HfSnS2Se2, Cl substituting for S in a sheet, 12.5% Cl by GGA-PBEsol -> electronic density of states near the Fermi level (within about 0.4 eV) 0.104 states/eV per atom
Ta2VN3 [P-6], Nb substituting for Ta (6-fold site), under -2.25% of biaxial strain in the (0001) plane, 16.7% Nb by LDA (remark: doubtful) -> electronic density of states near the Fermi level (within about 0.4 eV) 0.194 states/eV per atom